Crystal; Space group; Case; Theory; Remark; Result
β-Ga2O3(010) (clean surface); -; etch step HCl(g) → Cl (on 2 Ga) + H (on 1 O) (HCl splitting its H-Cl bond, starting over Ga and O), lateral cell size: 1.37 nm²; r²SCAN+rVV10; "not checked against measurements; the surface is metastable, as it has a lower form"; "energy of the product state with respect to the non-interacting reactants -2.46 eV; reaction energy of the same dissociation, from separated reactants to the lowest product found (bonding may differ from the equation) -2.79 eV"
corundum (Al2O3); -; N-Ga pair (N_O–Ga_Al), charge state +2, C1 symmetry; PBEsol at r²SCAN's lattice; -; nitrogen–oxygen bond distance in the defect center 1.471 angstrom
hydroxylated m-HfO2(-111) (2.3 terminal OH and 2.3 μ-OH per nm²); -; "band of the antisymmetric Hf-O stretch of O bonded to two Hf (mixed with the antisymmetric Hf-O stretch of O bonded to three Hf; one mode per cell) at the reacting site after the step O-H* + O-Hf(OH)3* → (O)2Hf(OH)2* + H2O (earlier: HfCl4 binds at O-H and loses Cl as HCl, then H2O replaces the grafted group's Cl with OH, releasing HCl (three times)), slab model with a cell area of 1.3 nm²"; rev-vdW-DF2; "such values missed their lab check in r2SCAN+rVV10; the product may have lower forms; less sure, as it couples to atoms that were held"; harmonic frequency 704 1/cm
reconstructed C54 TiSi2(001) slab with 5.1 N per nm² adsorbed; -; in-plane supercell area: 1.57 nm2; r²SCAN+rVV10; a rebuilt layer, which a real surface needn't reach; "⟨q_Bader⟩ of added N with 2 Si and 2 Ti neighbours -2.19 e; mean d(N–Ti) for added N coordinated to 2 Si and 2 Ti 2.214 angstrom; mean length of the N–Si bonds of added N bonded to 2 Si and 2 Ti 1.743 angstrom"
ZrO2; P21/c; baddeleyite structure, axes a < b < c, β = 99°, in shear on (011) along [100], other stresses relaxed; r2SCAN; -; small-strain shear modulus 97 GPa
amorphous Ga-Zn oxide (Ga:Zn = 5:1); -; "O atom (bonded to 3 Ga; 3.00 Å from the defect) at an O vacancy (charge 0; the missing O was bonded to 3 Ga; nearest metals Ga at 1.5 Å, Ga at 1.6 Å, Ga at 2.2 Å, Ga at 3.1 Å and Zn at 3.5 Å)"; LAK on r²SCAN geometries; "such values missed their lab check; a learned potential made the glass"; C_Q(¹⁷O) 3.46 MHz
(010) face of orthorhombic NiSi (Pnma, b shortest), initially bare, with fluorine adsorbed at an areal density of 21.3 atoms nm⁻²; -; in-plane supercell area: 1.13 nm2; r²SCAN+rVV10; "a rebuilt layer, which a real surface needn't reach; the starting surface has a lower form"; back-bond scission count per cell 36
OSiMe3- and OH-terminated amorphous SiO2 (2.1 and 2.1 per nm², respectively); -; "surface Si atom (bonded to O and 2 C, and to O of the adsorbate; 1.7 Å below the adsorbate-free surface's top heavy atom) beside reacted acetylacetone (enol) (turned into C6H11O2 (with CH3 from the slab, on Si)), coverage 0.69 × 10¹⁴ cm⁻²"; r²SCAN+rVV10; "one small patch, and a learned potential made the glass; the surface is metastable, as it has a lower form; other products may be lower"; "Si-O bond distance 1.64 angstrom; min. Si-C bond distance 1.84 angstrom; largest bond length d(Si–C) 1.86 angstrom; Si–O(ads) bond length 1.65 angstrom"
oxygen vacancy near the a-La2O3/a-HfO2 interface; -; 0.5 Å deep in the a-La2O3 layer measured from interface 1, bonded to 1 Hf and 3 La; TASK; "one site in one model; a lower structure may be missing; the same calculation in HSE06 missed its lab check"; +2/+1 trap level above the valence band edge of amorphous La2O3 3.05 eV
HF2⁻-induced splitting of the Si–Si linkage in SiH2(OH)-SiH3 (a molecular model of silicon) in water with NH4⁺ present; -; explicit solvation by 3 extra waters, 1 molar etchant in preassociated form, associative channel; DLPNO-CCSD(T)/CBS//B3LYP-D4 plus ωB97M-V/SMD solvation; "this method missed its lab check; no saddle was found, so a constrained structure stands in for it"; ΔG(separated reactants → TS1) for Si-F formation with 2 H transfers at 25 °C 76.4 kJ mol⁻¹
V_O + N near the interface of m-HfO2(001) on amorphous SiO2; -; located in the monoclinic-phase HfO2, 0.8 Å off interface #2; r2SCAN; "one site in one model; shallow levels aren't counted; the passivant doesn't stay bonded at the defect; includes a wider rearrangement of the stack"; "stable charge q for EF at the VBM of monoclinic HfO2 4 e; stable charge state at EF = E_CBM of monoclinic HfO2 -1 e"
2H-WSe2 (P63/mmc) with Re on 12.5% of the W sites (2.0×10²¹ cm⁻³); -; bulk layered crystal, periodic array of neutral dopants, at the undoped r2SCAN+rVV10 lattice, site symmetry mm2, no spin-orbit coupling; LAK on r²SCAN+rVV10 geometries; "not checked against measurements; another form is close in energy, and other methods may prefer it; its carriers are neither clearly free nor bound"; "EV(doped) − EV(undoped) with the host cores aligned -0.114 eV; band-unfolding weight of the VBM state 93 %; proportion of the VBM wavefunction residing on Re 8.0 %; VB edge exchange splitting (minority spin minus majority spin) 0.074 eV"